Calculated properties

## adsorbate-free Rh(111), Nb atom (bonded to 5 Cl, and to 3 Rh of the surface) of intact adsorbed NbCl5, surface coverage 1.01 nm⁻²
r2SCAN ΔSCF on r2SCAN+rVV10 geometries results
remark: not checked against measurements; at best metastable, as a reacted form is lower; less sure for a transition metal in a compound
XPS chemical shift of Nb 3d5/2 vs. Nb bonded to 5 Cl in NbCl$_{5}$(g) (adsorbate-free surface work function added): -4.95 eV
Nb 3d5/2 binding-energy shift excluding final-state relaxation, with the pre-adsorption surface work function added (reference: Nb bonded to 5 Cl in gas-phase NbCl$_{5}$): -1.52 eV
core-hole relaxation component of the niobium 3d5/2 binding energy shift relative to Nb bonded to 5 Cl in an isolated NbCl$_{5}$ molecule, vacuum-aligned by adding the work function of the adsorbate-free slab: -3.43 eV

## clean RuAl(110), Nb atom (bonded to 5 Cl, and to Al of the surface) of intact adsorbed NbCl5, surface coverage 1.00 nm⁻²
r2SCAN ΔSCF on r2SCAN+rVV10 geometries results
remark: not checked against measurements; at best metastable, as a reacted form is lower; less sure for a transition metal in a compound
XPS chemical shift of Nb 3d5/2 vs. Nb bonded to 5 Cl in NbCl$_{5}$(g) (adsorbate-free surface work function added): -5.22 eV
Nb 3d5/2 binding-energy shift excluding final-state relaxation, with the pre-adsorption surface work function added (reference: Nb bonded to 5 Cl in gas-phase NbCl$_{5}$): -1.80 eV
core-hole relaxation component of the niobium 3d5/2 binding energy shift relative to Nb bonded to 5 Cl in an isolated NbCl$_{5}$ molecule, vacuum-aligned by adding the work function of the adsorbate-free slab: -3.42 eV

## gaseous pentaethoxoniobium (Nb(OEt)5), Nb atom (bonded to 5 O), single molecule in vacuum
PBEsol ΔSCF on r2SCAN+rVV10 geometries results
remark: its lab check passed, but lacked some of these elements; less sure for a transition metal in a compound
ΔBE(Nb 3d5/2) vs. gas-phase NbCl$_{5}$ (reference Nb bonded to 5 Cl): -2.55 eV

## amorphous Al$_{2}$O$_{3}$ with 7.2 OH groups/nm², Nb atom (bonded to 5 Cl, and to O of the surface) of intact adsorbed NbCl5, surface coverage 0.90 nm⁻²
PBEsol ΔSCF on r2SCAN+rVV10 geometries results
remark: not checked against measurements; one small patch, and a learned potential made the glass; the surface is metastable, as it has a lower form; less sure, as electrons probably drifted into a level that the hole pulls down; less sure for a transition metal in a compound
ΔBE(Nb 3d5/2) vs. gas-phase NbCl$_{5}$ (reference Nb bonded to 5 Cl): -1.77 eV